compound, symmetry, theory, magnetic moment per atom [μ_B/atom]
Sc2MoN, P4/nmm, r²SCAN, 0.00
VMo₄N₆, P6₃22, r²SCAN, 0.00
NiIn₂Te₄, P3̄m1, r²SCAN, 0.00
TiRu₂O₆, P2₁/c, r²SCAN, 0.00